Simulation summary

Crystal, Space group, Case, Method, Remark, Result
"wurtzite Al0.75Sc0.25N doped with Si (6.25% of cation sites), charge-compensated by cation vacancies (2.08% of cation sites)", -, "Al32Sc12Si3N48 SQS (one configuration), (0001) film strained biaxially by +2%, homogeneous +P to -P or reverse switching through the layered hexagonal structure", DFT-LDA, the same calculation in r2SCAN+rVV10 missed its lab check; real films switch at far lower fields, "intrinsic coercive field for forward switching, from the steepest slope of the energy path 15.2 MV/cm; intrinsic E_c from the steepest slope of the path (backward) 15.4 MV/cm"
amorphous Si3N4 surface terminated with 4.3 NH2 and 4.3 NH groups per nm², -, "band of the wag of NH2 bonded to Si (one mode per cell) at the reacting site before the step N-H* + HfCl4 → N-HfCl3* + HCl, 1.2 nm² supercell", r2SCAN+rVV10, "not checked against measurements; one small patch, and a learned potential made the glass", "integrated IR absorption intensity per cell, polarised along the surface normal 30 km/mol"
a-InGaZnO (In:Ga:Zn = 3:2:1), -, "In atom (bonded to 6 O; to 5 O without the defect; 2.41 Å from the defect) at an O vacancy (charge +2; the missing O was bonded to 1 In and 2 Ga; nearest metals Ga at 1.7 Å, In at 2.4 Å, Ga at 2.9 Å, Ga at 3.0 Å and In at 3.4 Å)", r2SCAN meta-GGA, "such values missed their lab check, which had only other elements; a learned potential made the glass; includes a lasting rearrangement of the glass", ¹¹⁵In NQCC (C_Q) -148 MHz; asymmetry η_Q of the quadrupole coupling tensor 0.45
InGaZnO4, P2/m, "Mg on Zn's site next to a vacancy of In, with its cations ordered, on the In site with 6 O neighbours at a mean 2.19 Å, net spin 1 μB at charge -2 and 0 μB at charge -3", DD-r2SCAN, "the same atoms are lower as another defect; the pair isn't bound at some charges; such barriers missed their lab check, and real ones can be far lower", "classical activation energy for electron capture at charge -2, from the CC diagram 0.06 eV; Marcus-theory energy barrier to electron capture, initial charge -2 0.07 eV; E_b (Marcus), hole capture, q = -3 0.15 eV"
"S-doped GaP (F-43m, 7.7×10²⁰ cm⁻³, 3.12% of P sites substituted)", -, "periodic neutral impurities, r2SCAN lattice of the undoped host, spin-orbit coupling neglected", HSE06 on r2SCAN geometries, this method missed its lab check, calculated band-gap change ΔE_g for jellium electron doping of the pure host to the same carrier concentration -0.030 eV
magnesium oxide, -, "As substitutional on Mg, defect charge of +3", PBEsol (partly with r2SCAN force constants) + T-matrix, not checked against measurements; the defect's scattering is probably a little low; a charged defect's resonance can depend on the cell's size, lowest phonon scattering resonance frequency (sharp or broad) from phase-shift analysis 10 THz
SiO2 on (001) silicon, -, "Si atom (bonded to 3 O at 1.61 to 1.62 Å and 1 B at 2.09 Å; bonded to the added B; 0.3 Å into the Si from the interface) at a Si dangling bond (backed by three Si, a model of the Pb1 centre) with B in place of the Si (charge 0; 1.1 Å into the Si from the interface) in a stack", r2SCAN ΔSCF on HSE06 geometries, atoms' shifts narrowly missed their lab check; one small model of the interface; the frozen core made Si's shifts 12% too large in test molecules, Si 2p CLS vs. the average BE inside defect-free Si 2.24 eV
a-InGaZnO (In:Ga:Zn = 5:1:6), -, "Zn atom (bonded to 4 O at 1.94 to 2.15 Å), defect-free, melt-quenched sample 5", r2SCAN meta-GGA, such values missed their lab check; a learned potential made the glass, ⁶⁷Zn quadrupole coupling constant (C_Q) 21.6 MHz; asymmetry η_Q of the quadrupole coupling tensor 0.19
disilicon dinitride oxide, "Cmc2_1, no. 36", "N–B defect pair (N_O–B_Si), charge +1, spin 1/2, about C1 symmetry, nucleus: Si with 4 N at 1.66 to 1.77 Å, 1.75 Å from the atom with the most spin", PBEsol on HSE06 geometries, -, spin density integrated over the atom's Voronoi cell 0.004 electrons
P_Mo point defect in suspended monolayer 2H-MoS2, -, -, rev-vdW-DF2, "a lower bound, as the guest's own compounds aren't counted; not checked against measurements", "E_form (neutral), Mo-rich, P from black P 5.17 eV; E_form (neutral), S-rich, P from black P 2.49 eV"
NbB2, P6/mmm, Rh on Nb's site, r2SCAN meta-GGA, not checked against measurements; the ideal crystal is unstable in this method, heat of solution of rhodium (references: bulk Rh and bulk Nb) 2.34 eV
alpha-aluminum oxide, -, "Zn–F defect pair (Zn_Al–F_O), q = -1, S = 1/2, approximately C1 symmetry", DD-PBE0 on HSE06 geometries, this charge is never the stable one, net unpaired spin on all aluminum atoms combined 0.27 electrons; net unpaired spin on all fluorine atoms combined 0.16 electrons; net unpaired spin on all oxygen atoms combined 0.35 electrons; net unpaired spin on all zinc atoms combined 0.23 electrons
Mo(110) (clean), -, "loss peak (mostly the symmetric C-H stretch of CH3 bonded to Si) in the infrared difference spectrum (after less before, reacting groups only, field normal to the surface, 20 cm-1 line width) of the step F* + SiMe3* → SiMe3F (earlier: SiMe3F dissociates at its bond to F), 1.1 nm² supercell", r2SCAN+rVV10, such values missed their lab check in r2SCAN+rVV10; the product may have lower forms, ν̃_harm 2994 1/cm
reaction Ni(Cp)* → Ni* + (Cp)* on Al-terminated NiAl(100), -, -, rev-vdW-DF2, a much lower path may exist; the saddle is mainly another motion than the bond's breaking, "length of the breaking Ni-C bond in the transition state 2.11 angstrom; TS imaginary mode frequency with a frozen slab (absolute value) 38 1/cm; Q_ads^TS (Bader, net) -2.17 e; E_ZPE(TS) − E_ZPE(IS) -0.07 eV"
ferroelectric orthorhombic hafnia, -, "Sr–Sr defect pair (Sr_Hf–Sr_Hf), charge-state-specific ground-state geometry", r2SCAN meta-GGA, the supercell may bias an open shell's anisotropy; not checked against measurements, "dE_f/dε for biaxial strain in the (001) plane, tension positive, q = 0 -447 meV/%; strain coefficient of the formation energy for uniaxial stress along [100], tension positive, charge state q = 0 -96 meV/%"
a Ga vacancy near the interface of SiO2 on GaN(1-100), -, "0.6 Å into the GaN from interface 2, at a site bonded to 3 N + 1 O, Fermi level at the VBM of GaN, against α-Ga", HISS, one site in one model; includes a wider rearrangement of the stack; not converged with the cell's size; a hybrid's energy for a metal is a doubtful reference; not checked against measurements, "ΔE_f, charge state +3 0.63 eV; ΔE_f, charge state 0 5.60 eV; ΔE_f, charge state -1 9.48 eV"
aluminum nitride, -, "Hf substitutional on Al, charge -1, spin 1, about Cs symmetry, nucleus: N with 4 Al at 1.84 to 1.91 Å, 3.53 Å from the atom with the most spin", HSE06 hybrid DFT, the ground state is unsure, ¹⁴N isotropic hyperfine coupling constant 26.6 MHz; ¹⁴N anisotropic hyperfine constant b (A∥ = a + 2b) 1.64 MHz; C_Q(¹⁴N) -0.38 MHz; asymmetry of the EFG tensor 0.06; spin density integrated over the atom's Voronoi cell 0.104 electrons; s contribution to the site's PAW-sphere spin magnetisation 0.017 electrons
Si40C44H60 model of a-SiC:H at 42 at% H, -, "reaction Si-C + H2S → Si-SH + H-C of one molecule with one Si-C bond, at one 1.9 Å bond picked for a low transition state, with the attacked Si bonded to 4 C, and the leaving C to 4 Si at angles of 86°, 121° and 122° to the bond, in the product", r2SCAN+rVV10, the glass is a bond-switching model, net charge on the attacked Si by Bader partitioning 2.68 e; AIM charge on the departing carbon atom -2.05 e; atoms-in-molecules (AIM) net charge of the molecule's sulfur -0.55 e; net atomic charge of the transferred H from Bader analysis -0.10 e
hafnium silicate, "I4_1/amd, no. 141", "vacancy–Ti defect pair (V_O–Ti_Hf), charge -2, spin 1, about Cs symmetry, nucleus: O with 1 Si at 1.61 Å, 1 Hf at 2.17 Å and 1 Ti at 2.21 Å, 2.21 Å from the atom with the most spin, mean of 2 alike", HSE06 hybrid DFT, -, smallest-magnitude principal value of the ¹⁷O hyperfine tensor 1.15 MHz; intermediate-magnitude principal value of the ¹⁷O hyperfine tensor 2.44 MHz; oxygen-17 hyperfine interaction tensor eigenvalue farthest from zero 3.35 MHz; core-polarization contribution to the ¹⁷O isotropic hyperfine coupling constant 0.15 MHz
"Si(100)-(2×1), with one Cl on each dimer atom", -, "etch step ClF(g) → Cl (on the site's neighbour Si and a further Si) + F (on the site's own Si), with the surface's Si-Si parted, and Si-Cl formed (the first reaction of ClF near the Si-Si dimer bond of (*Si)2(*SiCl)SiCl), 1.18 nm² cell", rev-vdW-DF2//r2SCAN+rVV10, "r2SCAN+rVV10 missed its lab check on barriers; a state is metallic, and so sensitive to the k-mesh; another bond may react more easily", "barrier height ΔE‡ above the adsorbed pre-reaction complex 0.45 eV; transition state energy E_TS referenced to the free reactants 0.23 eV; overall reaction barrier, taken as the greatest climb from any state to one after it 0.45 eV"
polar orthorhombic (Pca21) Hf0.5Zr0.5O2 with Ce on 12.5% of the cation sites, -, "(001) film at -2% biaxial strain, one quasi-random Hf14Zr14Ce4O64 cell, lowest unconstrained path found for polarization reversal in 32 formula units", r2SCAN+rVV10, -, volume per cation at the transition state 33.53 Å³; calculated band gap E_g (at the transition state) 2.50 eV
"α-quartz SiO2(0001), F coverage 9.7 nm⁻², following replacement of 4.2 O nm⁻² with 2 F per replaced O", -, surface unit cell of 1.44 nm², r2SCAN+rVV10, -, "E_vac(modified) − E_vac(unmodified), each relative to the potential deep in the slab 0.03 eV"
R3m γ-InSe with 3.12% Cl_Se (Cl concentration 5.3×10²⁰ cm⁻³), -, "bulk layered compound, periodically repeated neutral dopant, 3-fold In-coordinated site in the top half of its layer along z, undoped r2SCAN+rVV10 lattice parameters, scalar-relativistic", TASK on r2SCAN+rVV10 geometries, the same calculation in HSE06 missed its lab check, rigid-band optical mass m*_opt along c of the undoped crystal at matched electron density 0.389 m_0; optical mass tensor component normal to c for undoped host bands rigidly filled to the same electron density 0.402 m_0
4H-silicon carbide, -, "Mg–Be defect pair (Mg_Si–Be_Si), 4H polytype, charge -1, spin 1/2, on the hexagonal site of Si and the hexagonal site of Si, about C1 symmetry, nucleus: C with 3 Si at 1.86 to 1.91 Å, 5.5 Å from the atom with the most spin", HSE06 hybrid DFT, may be spin-contaminated, A_iso(¹³C) -41.1 MHz; dipolar ¹³C hyperfine coupling constant T (A∥ = a_iso + 2T) -23.3 MHz; spin density integrated over the atom's Voronoi cell -0.252 electrons; s contribution to the site's PAW-sphere spin magnetisation -0.010 electrons; l = 1 component of the spin population in the atom's PAW sphere -0.134 electrons